Relaxed structures from a DFT study of these cases:
- cleavage on the (111) plane of CuZn (Pm-3m)
- the (111) surface of CuZn (Pm-3m)

They can include metastable forms, forms that only their symmetry keeps from distorting, and reference structures, such as a clean host or a free molecule. Many lattices were held, and may come from another functional. Learned potentials proposed many of the starting structures, and made any amorphous part.

A slab (10 Cu and 10 Zn atoms), relaxed in r2SCAN with the first 6 atoms held:
20
Lattice="4.1283 0 0 2.0642 3.5752 0 0 0 28.5" pbc="T T F"
Zn 0 0 12.149
Cu 4.128 2.383 12.992
Zn 2.064 1.192 13.834
Cu 0 0 14.677
Zn 4.128 2.383 15.52
Cu 2.064 1.192 16.362
Cu 2.045 1.21 6.527
Zn 4.109 0.017 7.03
Cu 4.113 2.398 7.754
Zn 2.056 1.196 8.886
Cu 4.122 0.002 9.61
Zn 4.123 2.385 10.386
Cu 2.063 1.193 11.358
Zn 0.003 0.003 17.152
Cu 4.137 2.39 18.13
Zn 2.073 1.196 18.882
Cu 0.01 0.002 19.629
Zn 4.138 2.379 20.767
Cu 2.075 1.186 21.369
Zn 2.074 3.573 22.06

A slab (20 Cu and 20 Zn atoms), relaxed in r2SCAN with the first 12 atoms held:
40
Lattice="4.1283 0 0 0 7.1505 0 0 0 28.5" pbc="T T F"
Zn 0 0 12.149
Zn 2.064 3.575 12.149
Cu 0 2.383 12.992
Cu 2.064 5.959 12.992
Zn 2.064 1.192 13.834
Zn 0 4.767 13.834
Cu 0 0 14.677
Cu 2.064 3.575 14.677
Zn 0 2.383 15.52
Zn 2.064 5.959 15.52
Cu 2.064 1.192 16.362
Cu 0 4.767 16.362
Cu 2.064 1.192 6.527
Cu 0 4.767 6.527
Zn 0 0 7.027
Zn 2.064 3.576 7.027
Cu 0 2.384 7.752
Cu 2.064 5.959 7.752
Zn 2.064 1.192 8.886
Zn 0 4.767 8.886
Cu 0 0 9.61
Cu 2.064 3.576 9.61
Zn 0 2.384 10.384
Zn 2.064 5.959 10.384
Cu 2.064 1.192 11.359
Cu 0 4.767 11.359
Zn 0 0 17.155
Zn 2.064 3.575 17.155
Cu 0 2.383 18.128
Cu 2.064 5.958 18.128
Zn 2.064 1.191 18.883
Zn 0 4.766 18.883
Cu 0 -0.001 19.632
Cu 2.064 3.575 19.632
Zn 0 2.383 20.766
Zn 2.064 5.958 20.766
Cu 2.064 1.19 21.368
Cu 0 4.766 21.368
Zn 2.064 3.573 22.062
Zn 0 7.149 22.062

A slab (20 Cu and 20 Zn atoms), relaxed in r2SCAN with the first 10 atoms held:
40
Lattice="4.1283 0 0 0 7.1505 0 0 0 29.4" pbc="T T F"
Cu 0 2.384 12.992
Cu 2.064 5.959 12.992
Zn 2.064 1.192 13.834
Zn 0 4.767 13.834
Cu 0 0 14.677
Cu 2.064 3.576 14.677
Zn 0 2.384 15.52
Zn 2.064 5.959 15.52
Cu 2.064 1.192 16.362
Cu 0 4.767 16.362
Cu 2.064 0.901 6.601
Zn 0 6.731 6.899
Zn 2.064 3.346 7.232
Cu 0 1.989 7.707
Cu 2.064 5.833 7.979
Zn 0 4.501 8.461
Zn 2.064 1.13 8.974
Cu 0 6.93 9.479
Cu 2.064 3.629 9.722
Zn 0 2.268 10.325
Zn 2.064 5.998 10.497
Cu 0 4.706 11.155
Cu 2.064 1.25 11.41
Zn 0 7.116 12.099
Zn 2.064 3.612 12.192
Zn 0 7.114 17.162
Zn 2.064 3.61 17.255
Cu 0 2.326 17.944
Cu 2.064 6.02 18.199
Zn 0 4.728 18.857
Zn 2.064 1.308 19.029
Cu 0 7.097 19.632
Cu 2.064 3.796 19.875
Zn 0 2.446 20.38
Zn 2.064 6.225 20.893
Cu 0 4.893 21.375
Cu 2.064 1.587 21.647
Zn 0 0.229 22.122
Zn 2.064 3.995 22.455
Cu 0 2.675 22.753

A slab (20 Cu and 20 Zn atoms), relaxed in r2SCAN with the first 10 atoms held:
40
Lattice="4.1283 0 0 0 7.1505 0 0 0 29.4" pbc="T T F"
Zn 2.064 1.192 12.992
Zn 0 4.767 12.992
Cu 0 0 13.834
Cu 2.064 3.575 13.834
Zn 0 2.383 14.677
Zn 2.064 5.959 14.677
Cu 2.064 1.192 15.52
Cu 0 4.767 15.52
Zn 0 0 16.362
Zn 2.064 3.575 16.362
Zn 0 6.89 6.504
Cu 2.064 5.625 7.028
Cu 0 2.186 7.33
Zn 2.064 0.914 7.693
Zn 0 4.632 7.896
Cu 2.064 3.354 8.46
Cu 0 0.005 8.97
Zn 2.064 5.812 9.517
Zn 0 2.444 9.714
Cu 2.064 1.099 10.339
Cu 0 4.829 10.499
Zn 2.064 3.528 11.187
Zn 0 0.038 11.387
Cu 2.064 5.926 12.097
Cu 0 2.416 12.186
Cu 2.064 5.926 17.168
Cu 0 2.416 17.257
Zn 2.064 1.153 17.967
Zn 0 4.814 18.167
Cu 2.064 3.513 18.855
Cu 0 0.093 19.015
Zn 2.064 5.898 19.64
Zn 0 2.53 19.837
Cu 2.064 1.186 20.383
Cu 0 4.988 20.894
Zn 2.064 3.71 21.458
Zn 0 0.278 21.661
Cu 2.064 6.156 22.023
Cu 0 2.717 22.326
Zn 2.064 1.452 22.849
